Ge2SeS, sheet | DFT (PBE) | formation energy per atom -0.22 eV per atom